We ran a mean-field microkinetic model on rev-vdW-DF2 (worse than guessing on published processes) on Ir thermal ALD on Ir(111) with Ir(Me-amd)(CO)$_{2}$ as precursor, NH$_{3}$ as first co-reactant and H$_{2}$ as second co-reactant (doses: 10 Pa for 2 s then 100 Pa for 10 s then 100 Pa for 10 s, with 5 s purges, Me-amd: N,N'-dimethylacetamidinate) (remark: this model missed its lab check; the model has no sink for the precursor's carbon, so any that stays limits growth; by-products leave only because the model's crowding weakens their binding; self-limited growth, with solid C favoured; growth that counts as self-limited may still rise with the dose) and found that its net Ir growth per cycle (200 °C) is 1.3 atoms/nm².